Calculated properties

Crystal & Case & Theory & Remark & Result \\
\hline
the gas-phase reaction IrCp(CO)(CNMe) → IrCp(CNMe) + CO & CNMe: methyl isocyanide & ωB97M(2)//PBE0-D3(BJ) & not checked against measurements; a ground state's spin is unsure & enthalpy of bond dissociation at 298 K 301.1 kJ mol⁻¹ \\
gas-phase reaction GeCl2(NMe3) → GeCl2 + NMe3 & - & PBE0-D3(BJ) & not checked against measurements & enthalpy of bond dissociation at 298 K 111.4 kJ mol⁻¹; entropy of reaction, ΔS$_{rxn}$ (T = 298 K, P = 1 bar) 165 J/(mol K) \\
the gas-phase reaction Y(EtCp)3 → Y(EtCp)2 + EtCp & - & ωB97M-V//PBE0-D3(BJ) & not checked against measurements & enthalpy of bond dissociation at 298 K 403.2 kJ mol⁻¹; Gibbs energy change on reaction at 298 K and 1 bar 339 kJ mol⁻¹; Gibbs energy change on reaction at 500 K and 1 bar 294 kJ mol⁻¹; Gibbs energy change on reaction at 700 K and 1 bar 249 kJ mol⁻¹ \\
gas-phase reaction RuO3 → RuO2 + O & - & r2SCAN-D4//PBE0-D3(BJ) & not checked against measurements & enthalpy of bond dissociation at 298 K 480.6 kJ mol⁻¹ \\
gas-phase reaction GaCl2(NHtBu) → GaCl2 + NHtBu & - & ωB97M(2)//PBE0-D3(BJ) & not checked against measurements & enthalpy of bond dissociation at 298 K 347.2 kJ mol⁻¹ \\
gas-phase reaction SiHMe(OEt)2 → SiMe(OEt)2 + H & - & r2SCAN-D4//PBE0-D3(BJ) & - & enthalpy of bond dissociation at 298 K 379.5 kJ mol⁻¹ \\
the gas-phase reaction ScF3 → ScF2 + F & - & r2SCAN-D4//PBE0-D3(BJ) & not checked against measurements & enthalpy of bond dissociation at 298 K 655.9 kJ mol⁻¹ \\
gas-phase reaction GeMe3(StBu) → GeMe3 + StBu & - & ωB97M(2)//PBE0-D3(BJ) & not checked against measurements & enthalpy of bond dissociation at 298 K 334.2 kJ mol⁻¹ \\
gas-phase reaction CH2Br2 → CHBr2 + H & - & PBE0-D3(BJ) & - & enthalpy of bond dissociation at 298 K 389.9 kJ mol⁻¹; entropy of reaction, ΔS$_{rxn}$ (T = 298 K, P = 1 bar) 126 J/(mol K) \\
gas-phase reaction RuI4 → RuI3 + I & - & r2SCAN-D4//PBE0-D3(BJ) & not checked against measurements & enthalpy of bond dissociation at 298 K 175.5 kJ mol⁻¹ \\
gas-phase reaction TiCl(OH)3 → Ti(OH)3 + Cl & - & ωB97M-V//PBE0-D3(BJ) & - & enthalpy of bond dissociation at 298 K 396.1 kJ mol⁻¹; Gibbs energy change on reaction at 298 K and 1 bar 356 kJ mol⁻¹; Gibbs energy change on reaction at 500 K and 1 bar 328 kJ mol⁻¹; Gibbs energy change on reaction at 700 K and 1 bar 301 kJ mol⁻¹ \\
gas-phase reaction ReCp(CO)2(PEt3) → ReCp(CO)2 + PEt3 & - & PBE0-D3(BJ) & not checked against measurements & enthalpy of bond dissociation at 298 K 311.3 kJ mol⁻¹; entropy of reaction, ΔS$_{rxn}$ (T = 298 K, P = 1 bar) 202 J/(mol K) \\
gas-phase reaction BBr3(C2H4) → BBr3 + C2H4 & - & CCSD(T)//PBE0-D3(BJ) & a ligand is only loosely held & enthalpy of bond dissociation at 298 K 7.2 kJ mol⁻¹ \\
gas-phase reaction AlMe2(OCH2CF3) → AlMe2 + OCH2CF3 & - & ωB97M-V//PBE0-D3(BJ) & not checked against measurements & enthalpy of bond dissociation at 298 K 510.1 kJ mol⁻¹; Gibbs energy change on reaction at 298 K and 1 bar 459 kJ mol⁻¹; Gibbs energy change on reaction at 500 K and 1 bar 421 kJ mol⁻¹; Gibbs energy change on reaction at 700 K and 1 bar 383 kJ mol⁻¹ \\
gas-phase reaction ScCl3(AsH3) → ScCl3 + AsH3 & - & CCSD(T)//PBE0-D3(BJ) & not checked against measurements & enthalpy of bond dissociation at 298 K 80.9 kJ mol⁻¹ \\
gas-phase reaction GeMe3(OH) → GeMe3 + OH & - & ωB97M(2)//PBE0-D3(BJ) & not checked against measurements & enthalpy of bond dissociation at 298 K 451.8 kJ mol⁻¹ \\
the gas-phase reaction Si(OEt)4 → Si(OEt)3 + OEt & - & PBE0-D3(BJ) & not checked against measurements & enthalpy of bond dissociation at 298 K 489.7 kJ mol⁻¹; entropy of reaction, ΔS$_{rxn}$ (T = 298 K, P = 1 bar) 230 J/(mol K) \\
gas-phase reaction YCp2Cl → YCp2 + Cl & - & r2SCAN-D4//PBE0-D3(BJ) & not checked against measurements & enthalpy of bond dissociation at 298 K 534.6 kJ mol⁻¹ \\
gas-phase reaction In(NiPr2)3 → In(NiPr2)2 + NiPr2 & - & ωB97M-V//PBE0-D3(BJ) & not checked against measurements & enthalpy of bond dissociation at 298 K 231.5 kJ mol⁻¹; Gibbs energy change on reaction at 298 K and 1 bar 167 kJ mol⁻¹; Gibbs energy change on reaction at 500 K and 1 bar 122 kJ mol⁻¹; Gibbs energy change on reaction at 700 K and 1 bar 77 kJ mol⁻¹ \\
the gas-phase reaction SnPhCl3 → SnCl3 + Ph & - & ωB97M(2)//PBE0-D3(BJ) & not checked against measurements & enthalpy of bond dissociation at 298 K 330.7 kJ mol⁻¹ \\
gas-phase reaction MoHF5 → MoF5 + H & - & r2SCAN-D4//PBE0-D3(BJ) & not checked against measurements & enthalpy of bond dissociation at 298 K 143.9 kJ mol⁻¹ \\
gas-phase reaction Ru(dmpd)2 → Ru(dmpd) + dmpd & dmpd: 2,4-dimethylpentadienyl & PBE0-D3(BJ) & not checked against measurements & enthalpy of bond dissociation at 298 K 449.7 kJ mol⁻¹; entropy of reaction, ΔS$_{rxn}$ (T = 298 K, P = 1 bar) 250 J/(mol K) \\
gas-phase reaction GaCl2(OiPr) → GaCl2 + OiPr & - & ωB97M-V//PBE0-D3(BJ) & not checked against measurements & enthalpy of bond dissociation at 298 K 359.9 kJ mol⁻¹; Gibbs energy change on reaction at 298 K and 1 bar 307 kJ mol⁻¹; Gibbs energy change on reaction at 500 K and 1 bar 268 kJ mol⁻¹; Gibbs energy change on reaction at 700 K and 1 bar 230 kJ mol⁻¹ \\
gas-phase reaction SiMe2(OMe)2 → SiMe(OMe)2 + Me & - & r2SCAN-D4//PBE0-D3(BJ) & - & enthalpy of bond dissociation at 298 K 369.4 kJ mol⁻¹ \\